Simulation summary

NbN (niobium nitride) (#225) / PW91 / heat of formation -1.03 eV atom⁻¹ [experimental value: NbN (phase not stated): formation enthalpy = -56.2 kcal/mol (298 K)]
HfMo₂N₃ (#194), +1% biaxial strain in the (11-20) plane / DFT-r2SCAN / V/N 10.7 Å³ per atom
NiW₂ (#225) / MACE-MPA-0 (machine-learned potential) (remark: without LO-TO splitting) / highest optical phonon frequency at Γ 177 cm-1
InAlSb₂ (#160) / MACE-MPA-0 (machine-learned potential) / V/N 32.9 Å³ per atom